{"compound": "a-InGaZnO₄ containing one V_O", "system": "average over samples", "method": "HISS + transition-state theory with r²SCAN prefactors", "remark": "a learned potential made the glass; not checked against measurements", "log10 of the defect diffusion coefficient in cm²/s for charge state +2 at 100 °C": -22.2, "log10 of the defect diffusion coefficient in cm²/s for charge state +2 at 200 °C": -17.8, "log10 of the defect diffusion coefficient in cm²/s for charge state +2 at 300 °C": -14.9, "log10 of the defect diffusion coefficient in cm²/s for charge state +2 at 400 °C": -12.9}